First-principles data

r2SCAN meta-GGA predicts that YCuGa [P63/mmc, no. 194] has a L* of 78, an a* of -1, a CIELAB yellow-blue coordinate b* of 29 and a C*ab of 29. r2SCAN meta-GGA gives Ti2MnCo [Fm-3m, no. 225] a L* of 80, an a* of 1, a CIELAB yellow-blue coordinate b* of -4 and a C*ab of 4.